DFT results

Crystal; Case; Method; Remark; Result
N at the coincidence interface of Cu(111) with Al-terminated wurtzite AlN(0001); most stable interstitial site, one solute atom per 0.72 nm², matched at 13:9 surface cells, rotated by 13.9°, AlN strained by -2.2% and -2.2%; DFT (r2SCAN); "not checked against measurements; an idealized interface, with no sites tried inside the AlN"; solute binding energy relative to an interstitial site in bulk Cu, negative if bound -1.82 eV
C at the coincidence interface of Cu(111) with two sheets of 2H-MoS2; 1.04 nm² of interface per solute atom, surface cell ratio 19:12, relative rotation 6.6°, residual MoS2 strain -0.2% / -0.2%; rev-vdW-DF2; "not checked against measurements; an idealized interface, with no sites tried inside the MoS2"; segregation energy at the most stable site, relative to an interstitial site in bulk Cu (negative = favorable segregation) -0.22 eV